Simulation summary

ScZn2 (P6/mmm), neutral Zn vacancy, 36-atom cell by vdW-DF2 => density of states within about 0.4 eV of the Fermi energy 0.774 states/eV per atom
tetragonal SrAg2GaSi (I4mm) by SOGGA => density of states within about 0.2 eV of the Fermi energy 0.382 states/eV per atom
1T-TiSe2, oxygen substitutional on selenium, 1 in every 18 substituted by r2SCAN+D3(BJ) => lattice constant a 3.504 Å, lattice parameter c 6.077 Å, mean distance between the dopant and its 3 nearest neighbours 1.974 Å, change in cell volume per atom -1.365 %
Hf4ZrCo5 (P4/mmm), (110) surface, 8.8 Å film by r2SCAN => density of states within about 0.2 eV of the Fermi energy 0.628 states/eV per atom, spin polarisation near the Fermi level 5.12 %, largest on-site spin moment 1.402 μ_B
CaNiSi3 (I4mm), neutral Ni vacancy, 25-atom cell, from the pure elements by LDA (remark: doubtful: it includes the strain energy of another functional's geometry) => ΔEf 2.6 eV
face-centered cubic Rh, neutral hydrogen interstitial, 27 atoms per supercell by WC => density of states within about 0.4 eV of the Fermi energy 1.377 states/eV per atom
monoclinic BiAlB2O6 (C2), fluorine substitutional on oxygen (site 2 of 3), 1 in every 24 substituted by DD-r2SCANH => calculated maximum gap around the Fermi energy 3.917 eV, calculated energy of the lowest unoccupied state relative to the highest occupied state 3.102 eV, total magnetization of the cell 1 μ_B, largest on-site spin moment 0.407 μ_B
Sr2ZnNP (P21/m) by PBEsol => G_Hill 35.84 GPa, Hill-averaged Young's modulus 89.57 GPa, polycrystalline Poisson's ratio ν (Hill average) 0.250, vL (polycrystal) 4.898 km/s, polycrystalline shear wave velocity 2.829 km/s, Debye characteristic temperature from elastic data 337.9 K
tetragonal MnIr2Al3 (P4/mmm), mercury substitutional on aluminum (8-fold site), 1 in every 12 substituted by HSE06 => density of states within about 0.4 eV of the Fermi energy 0.280 states/eV per atom, spin polarisation near the Fermi level -49.76 %, total magnetization of the cell 13.94 μ_B, largest on-site spin moment 3.810 μ_B
triclinic CdGe2O5(100) (P-1), 9.7 Å thick layer by rVV10 (remark: doubtful: it includes the strain energy of another functional's geometry) => surface energy γ 1.4 J/m2
hexagonal KMnCO3F (P-6c2) by r2SCAN (remark: not the ground state) => largest on-site spin moment 4.369 μ_B
rhombohedral CaGe2As2 (R-3m), sheet, 2L by HSE06 => calculated min. direct gap 0.521 eV
trigonal Ga3BN2P2 (P3m1) by PBEsol => stiffness matrix element C33 327.6 GPa, stiffness matrix element C44 59.78 GPa, polycrystalline Poisson's ratio ν (Hill average) 0.267, HV (empirical estimate) 11.30 GPa, vL (polycrystal) 7.030 km/s, polycrystalline shear wave velocity 3.966 km/s
Mg2PN3 (Cmc21), Se substituting for N (next to 2 P), 1 in 18 by r2SCAN => total magnetization of the cell 1 μ_B, largest on-site spin moment 0.096 μ_B
cubic Fe3As (Pm-3m) by r2SCAN+rVV10 (remark: doubtful) => enthalpy of formation -0.1 eV/atom
Ca2Zn3 (Immm), (100) surface, 8.8 Å film by HSEsol => calculated VBM–CBM gap 0.0 eV
Ca2MgNi2 (Immm) by r2SCAN => lattice constant a 4.146 Å, b-axis length 5.674 Å, lattice parameter c 8.886 Å, crystal density 3.525 g cm⁻³, ⟨dNN⟩ 2.661 Å, min. internuclear distance 2.343 Å
ringwoodite (Mg2SiO4), lead substitutional on magnesium, 1 in every 8 substituted by HSE06 => calculated maximum gap around the Fermi energy 3.075 eV, calculated energy of the lowest unoccupied state relative to the highest occupied state 3.075 eV [lab value: undoped Mg2SiO4 (forsterite, Pnma): band gap = 8.7 eV (300 K, normal-incidence specular reflectance)]
Si5Ge3Sn2 (Imm2), neutral Ge vacancy (site 3 of 3), 30-atom cell, from the pure elements by HSE06 (remark: doubtful: it includes the strain energy of another functional's geometry) => ΔEf 3.8 eV
Rb2SrSnTe4 (I-42m), (001) surface, 11.9 Å film by PBEsol+D3(BJ) => calculated min. direct gap 1.053 eV
orthorhombic Co4ZrNbGe4 (Cmmm) by SCAN (remark: doubtful: it includes the strain energy of another functional's geometry) => enthalpy of formation -0.4 eV/atom
tetragonal WTiO4(110) (I41md), 11.9 Å thick layer by OFR2 => work function 4.6 eV
orthorhombic Zr5TiBSb2 (Amm2) by r2SCAN => crystal density 6.998 g cm⁻³, ⟨dNN⟩ 2.714 Å, lattice constant a 3.753 Å, b-axis length 12.88 Å, lattice parameter c 7.443 Å, mean separation ⟨d⟩ between titanium and its 2 closest neighbors 2.431 Å
rhombohedral Ti2Co3Al2 (R3m) by EAM (force field) (remark: doubtful: it relaxed to a cell whose proportions differ from the given one's by over 8%) => bulk modulus K 114 GPa
tetragonal Ag7Al (P4/mmm), germanium substitutional on aluminum, 1 in every 4 substituted by HSE06 (remark: doubtful) => substitutional energy 0.7 eV
rutile RuO2(100), 6.7 Å thick layer by PBEsol => ⟨dNN⟩ 1.907 Å, z_max − z_min of the slab's atomic positions 6.364 Å, min. internuclear distance 1.893 Å
tetragonal CaMgBi(100) (I4/mmm), 4.5 Å thick layer by HSEsol => calculated min. direct gap 0.527 eV
ZrCo2Al (Fm-3m), (110) surface, 6.4 Å film by HSE06 => spin polarisation near the Fermi level -15.49 %, largest on-site spin moment 1.547 μ_B
tetragonal RbCuFCl2(100) (I4/mcm), 14.6 Å thick layer by r2SCAN+D4 => surface energy γ 0.3 J/m2
tetragonal ordered Hg0.75Zn0.25Se (I-42m), neutral selenium vacancy, 32-atom supercell, referenced to the pure elements by r2SCAN => ΔEf 1.7 eV
rhombohedral MgHfO3 (R-3) by GW (G₀W₀@r2SCAN) => calculated VBM–CBM gap 7.4 eV
tetragonal TiCo3Al2(110) (P4/mmm), 4.1 Å thick layer by r2SCAN => net spin moment 0.3 μB per atom